| compound | symmetry | system | theory | electron work function [eV] | lab value |
|---|---|---|---|---|---|
| TaAl3 | Pm-3m | (1 1 1) surface plane | r2SCAN | 4.45 | TaAl3 (phase not stated): work function 3 eV (1500 K, approximate) |
| β-MoB2 | - | (10-14) surface plane | r2SCAN | 4.76 | - |